unbroken Si-N bond near the Si$_3$N$_4$-on-Si(001) interface, 0.5 Å into the Si from interface 1, total charge 0, reaction: among the atoms of Si-N + HF, a step that breaks F-H and forms Si-F and N-H; RPBE (remark: one path at one site in one model; a more direct path may be much lower; not checked against measurements); forward reaction barrier 0.56 eV; barrier height for the reverse reaction 0.58 eV
O vacancy in the vicinity of the a-Al$_2$O$_3$/a-ZrO$_2$ interface, 5.4 Å into the amorphous ZrO2 from interface 1, total charge +2, reaction: H in the O vacancy + H on a nearby anion → the vacancy + H2; DFT-HSE06 (remark: one path at one site in one model; not checked against measurements); forward reaction barrier 0.54 eV; barrier height for the reverse reaction 0.54 eV; energy difference between final and initial states, E$_f$ − E$_i$ 0.00 eV
Si-O• centre near the interface of SiO$_2$ on Si(111), model 2, 0.7 Å into the amorphous SiO2 from interface 2, total charge 0, reaction: O-H → bare O + H in a nearby bond; HISS (remark: one path at one site in one model; not checked against measurements); forward reaction barrier 3.16 eV; barrier height for the reverse reaction 0.86 eV; energy difference between final and initial states, E$_f$ − E$_i$ 2.29 eV
SiO$_2$ on pseudomorphic Si$_{0.5}$Ge$_{0.5}$(001) with the in-plane lattice constant of Si, Si dangling bond (backed by two Si and one Ge, a centre of the Pb family) near the interface, 0.9 Å into the Si0.5Ge0.5 from interface 1, total charge 0, reaction: Si-H + H′2 → Si-H′ + HH′; r2SCAN+rVV10 (remark: one path at one site in one model; the same calculation in HSE06 missed its lab check); forward reaction barrier 2.47 eV
an O vacancy near the interface of SiO2 on the polar faces of 4H-SiC (model 4), 3.3 Å into the amorphous SiO2 from interface 1, the Si face, (0001), of 4H-SiC against SiO2, total charge 0, reaction: Si-Si + a free H atom → Si• + H-Si, or a bridge of H; HISS (remark: one path at one site in one model; may include a change elsewhere in the stack; the start is hardly a minimum; not checked against measurements); forward reaction barrier 0.02 eV; energy difference between final and initial states, E$_f$ − E$_i$ -2.50 eV
an O vacancy near the interface of HfO2/SiO2 on Si(001) (model 2), 0.5 Å into the amorphous SiO2 from interface 1, the upper (001) face of Si against SiO2, total charge 0, reaction: Si-Si + H2O → Si-OH + H-Si; DFT-r2SCAN (remark: one path at one site in one model; the bonds that change differ from those named; not checked against measurements); forward reaction barrier 2.45 eV; barrier height for the reverse reaction 2.39 eV; energy difference between final and initial states, E$_f$ − E$_i$ 0.07 eV
regular O site near the GeO$_2$/Ge(001) interface, 0.8 Å into the Ge from interface 2, total charge +1, reaction: H in a bond of the channel → H on the interface's O; HISS (remark: one path at one site in one model; the bonds that change differ from those named; not checked against measurements); forward reaction barrier 1.34 eV; barrier height for the reverse reaction 2.44 eV; energy difference between final and initial states, E$_f$ − E$_i$ -1.10 eV
a regular O atom near the interface of SiO2 on Si0.75Ge0.25(001) strained to Si, 0.3 Å into the Si0.75Ge0.25 from interface 1, total charge +1, reaction: H in a bond of the channel → H on the interface's O; HISS (remark: one path at one site in one model; more than one step, with one saddle converged; not checked against measurements); forward reaction barrier 1.90 eV; barrier height for the reverse reaction 1.69 eV
regular In-O bond near the interface of Al$_2$O$_3$ on cation-terminated In$_{0.5}$Ga$_{0.5}$As(001), 0.5 Å into the amorphous Al2O3 from interface 1, the upper cation-terminated (001) face of In0.5Ga0.5As against Al2O3, total charge 0, reaction: among the atoms of In-O + HF, a step that breaks In-O and F-H and forms O-H; r2SCAN+rVV10 (remark: one path at one site in one model; a more direct path may be much lower; not checked against measurements); forward reaction barrier 0.04 eV; barrier height for the reverse reaction 1.11 eV
a Si dangling bond (backed by three Si) near the interface of HfO2 on Si(001), 0.6 Å into the Si from interface 1, the upper (001) face of Si against HfO2, total charge 0, reaction: Si-H + H′2 → Si-H′ + HH′; DFT-r2SCAN (remark: one path at one site in one model; an end point may not be fully relaxed; more than one step, with one saddle converged; the same calculation in HSE06 missed its lab check); forward reaction barrier 2.19 eV; barrier height for the reverse reaction 2.08 eV
V_N near the SiO$_2$/GaN interface on the polar faces of GaN, 5.9 Å into the GaN from interface 2, the N face, (000-1), of GaN against SiO2, total charge +1, reaction: the N vacancy + H2 → 2 H on its cations; DFT-r2SCAN (remark: one path at one site in one model; the H2 is bound to the site; not checked against measurements); forward reaction barrier 0.07 eV; barrier height for the reverse reaction 1.87 eV; energy difference between final and initial states, E$_f$ − E$_i$ -1.80 eV
Ge_2Si≡Ge• centre near the interface of SiO$_2$ on relaxed Si$_{0.25}$Ge$_{0.75}$(001), 0.5 Å into the Si0.25Ge0.75 from interface 2, total charge 0, reaction: Ge-H → bare Ge + H on a nearby anion; DFT-HSE06 (remark: one path at one site in one model; this method missed its lab check); forward reaction barrier 2.69 eV; barrier height for the reverse reaction 0.93 eV; energy difference between final and initial states, E$_f$ − E$_i$ 1.77 eV
Ge dangling bond back-bonded to two Ge and one O near the HfO$_2$/Ge(001) interface, 0.4 Å into the Ge from interface 2, the lower (001) face of Ge against HfO2, total charge +1, reaction: Ge-H → bare Ge + H in a nearby bond; HISS (remark: one path at one site in one model; a route with other bond changes is lower; more than one step, with one saddle converged; a carrier stays in the bands, so the reacting atoms have another charge; not checked against measurements); forward reaction barrier 2.00 eV; barrier height for the reverse reaction 0.60 eV
singly coordinated O bonded to one Al near the a-Al$_2$O$_3$/monolayer MoS$_2$ interface, 0.9 Å into the amorphous Al2O3 from interface 2, total charge 0, reaction: O-H + H′2 → O-H′ + HH′; r2SCAN+rVV10 (remark: one path at one site in one model; not checked against measurements); forward reaction barrier 1.77 eV; barrier height for the reverse reaction 1.77 eV; energy difference between final and initial states, E$_f$ − E$_i$ 0.00 eV
V_O near the SiO$_2$/Al$_{0.25}$Ga$_{0.75}$N interface on the polar faces of Al$_{0.25}$Ga$_{0.75}$N, 1.1 Å into the amorphous SiO2 from interface 2, the N face, (000-1), of Al0.25Ga0.75N against SiO2, total charge +1, reaction: Si-H-Si → Si-Si + H on a nearby anion; DFT-HSE06 (remark: one path at one site in one model; not checked against measurements); forward reaction barrier 2.73 eV; barrier height for the reverse reaction 1.58 eV; energy difference between final and initial states, E$_f$ − E$_i$ 1.15 eV